First-principles data

We ran r2SCAN on the (110) surface of RhNi4 (I4/m) (4.0 Å film) and found that its density of states within about 0.2 eV of the Fermi level is 1.276 states/eV per atom, its spin polarisation near the Fermi level is -73.70 % and its largest spin moment on one atom is 1.036 μB.
We ran TASK on NaTaN2 (I-42d, #122) and found that its computed widest gap near the Fermi level is 3.775 eV and its computed gap between filled and empty levels is 3.775 eV.